Within PBE0-D3(BJ)//ωB97X-D3(BJ), the gas-phase dissociative ionization e⁻ + AsMe2(SiMe3) → AsMe2⁺ + SiMe3 + 2 e⁻ (remark: not checked against measurements) is found to have a thermochemical threshold energy at 0 K of 10.63 eV.